rock-salt TiC (Fm-3m): calculated and measured properties

Resistivity at 300 K. Calculations give 12.45 μΩ cm with PBEsol, 11.7 μΩ cm with phonons alone in r2SCAN, at 300 K and 11.82 μΩ cm with r²SCAN. Measurements give 60 μΩ cm (NaCl type), 52 μΩ cm (NaCl type, 298 K), 68 μΩ cm (face-centred cubic, 298 K) and 50 μΩ cm (293 K).